1. diamond cubic Si (Fd-3m), interstitial Tc, net spin 1 μB at charge 0 and 2 μB at charge -1: HISS (remark: such barriers missed their lab check, and real ones can be far lower) ΔE_b for electron capture, q = 0 (classical, from potential energy curves along the configuration coordinate) 0.48 eV, Marcus barrier height for electron trapping at the defect with charge 0 0.38 eV
2. hydroxylated α-Al2O3(0001), with 15.3 bridging OH per nm², Al atom (bonded to 2 C and Cl, and to O of the surface) of intact adsorbed AlMe2Cl, coverage 0.73 per nm²: HSE06 ΔSCF on r2SCAN+rVV10 geometries (remark: its lab check passed, but had no case like this; its calibration, in a metal, may not carry over) Al 2p3/2 BE (vs. E_vac of the adsorbate-free surface, one-point calibration to experiment) 77.47 eV
3. monoclinic ZrO2, oxygen-oxygen pair (O_i–O_i), charge -2, atom: O with 1 O at 1.44 Å and 4 Zr at 2.09 to 2.74 Å, part of the defect: DFT-r2SCAN net Bader charge on O in the ground state -0.68 e
4. the aqueous equilibrium [MoO2F3(H2O)]⁻ + HF ⇌ [MoOF4(OH)]⁻ + H2O: ωB97M-V/SMD//B3LYP-D4 with no outer waters (remark: not checked against measurements, and ωB97M-V/SMD's mean absolute error on binding constants is 8.1 log units) base-10 logarithm of the equilibrium constant at 25 °C -4.0, standard reaction Gibbs energy at 25 °C 22.6 kJ mol⁻¹
5. 4-formula-unit SrTiO3 perovskite supercell with 3 Ba substituted for Sr, lowest arrangement found, (001) film clamped to the lattice of SrMoO3, space group Pm, pseudocubic axes a ≤ b: DFT-PBEsol (remark: not checked against measurements; for one orientation of the dopants; the cell is polar, so this may be a frozen ferroelectric's response; omits the quantum motion that keeps real SrTiO3 non-polar; includes local shifts around the defects) ionic polarization calculated from formal charges 20.5 μC/cm2
6. HCOOH* → COOH* + H* on Rh(111) precovered with 6.0 CO/nm², cell cross-section 1.01 nm^2: rev-vdW-DF2 length of the breaking C-H bond in the transition state 1.26 angstrom, ν‡ (magnitude of the imaginary frequency, fixed slab) 146 cm⁻¹, Bader charge on the adsorbate in the transition state (net) -0.07 e, ZPE correction to E_a,fwd -0.12 eV
7. (311) TB in C11b WSi2: DFT-r2SCAN (remark: not checked against measurements) separation energy 3.29 J m-2
8. adlayer of RuCp on Al-terminated RuAl(100), cell cross-section 1.07 nm^2: RPBE//rev-vdW-DF2 (remark: not checked against measurements; at best metastable in rev-vdW-DF2; a forced packing, past saturation) E_f per adsorbate at 4.7 nm⁻² (average, referenced to Ru(s), CH4(g) and H2(g)) 7.34 eV
9. C2H5* → CH3CH* + H* on the Sc/Si-terminated ScSi(010) surface (lattice constants c < a < b): rev-vdW-DF2 length of the breaking C-H bond in the transition state 1.85 angstrom, ν‡ (magnitude of the imaginary frequency, fixed slab) 884 cm⁻¹, Bader charge on the adsorbate in the transition state (net) -1.21 e, ZPE correction to E_a,fwd -0.23 eV
10. 4H-SiC (P63mc), Cl on C's site next to a vacancy of Si, 4H polytype, charge +2, spin 3/2, on the hexagonal site of Si and the quasi-cubic site of C, about Cs symmetry, nucleus: Si with 4 C at 1.84 to 1.90 Å, 1.84 Å from the atom with the most spin: r2SCAN on HSE06 geometries (remark: a state with opposed spins is lower; the ground state is unsure; the isotropic part lacks core polarization) Si-29 contact hyperfine constant 11.9 MHz, silicon-29 dipolar hyperfine coupling constant (A∥ − A_iso)/2 0.25 MHz
11. gas-phase reaction ZrCl3(OiPr) → ZrCl2(OiPr) + Cl: PBE0-D3(BJ) reactant Zr-Cl distance to the leaving group 2.345 angstrom, Wiberg-Mayer bond order to the leaving group (total) 0.97, relaxed force constant of the cleaved bond, before cleavage 228 N/m, net Bader charge on the leaving group in the reactant -0.64 e, electronic dissociation energy to frozen fragments 514 kJ mol⁻¹
12. Si2N2O (Cmc21), B on Si's site, charge +1, spin 1, about C1 symmetry, nucleus: Si with 1 O at 1.60 Å and 3 N at 1.70 to 1.82 Å, 1.82 Å from the atom with the most spin: PBEsol on HSE06 geometries local spin population from Voronoi analysis -0.001 electrons
13. low-density amorphous structure of InGaZnO4 at 4.75 grams per cubic centimetre, O atom (bonded to 2 In and 1 Ga at 1.81 to 2.37 Å), quenched structure 2, no defects: LAK on r2SCAN geometries (remark: such values missed their lab check; a learned potential made the glass) C_Q (e²qQ/h) of ¹⁷O -3.95 MHz
14. β-Si3N4(0001) surface terminated with 6.0 NH2 and 6.0 NH per nm², band of the symmetric N-H stretch of weakly hydrogen-bonded NH2 bonded to Si (2 modes per cell) at the reacting site after the step N-H* + Hf(MeCp)2Me(OMe) → N-Hf(MeCp)2(OMe)* + CH4, supercell cross-section 1.5 nm²: DFT-PBEsol (remark: not checked against measurements; the product may have lower forms) per-cell infrared absorption intensity for light polarized normal to the surface 3.4 km/mol
15. glassy SiO_x at x = 1.75 (Si40O70 structural model), reaction Si-O + NH3 → Si-NH2 + H-O of one molecule with one Si-O bond, minimum over the sampled bonds of this type: r2SCAN+rVV10 (remark: barely checked against measurements; the glass is a bond-switching model; probably about 0.2 eV too low, to judge by coupled cluster on molecules) E(TS) − E(free molecule) − E(empty glass) 0.40 eV
16. Os (P6_3/mmc, hexagonal), (0001) intrinsic stacking fault with ...ABABCACA... stacking, ε_xx = ε_yy = −2%, with x and y in the plane: DFT-r2SCAN (remark: rough) normal displacement across the fault (positive for expansion) 0.07 angstrom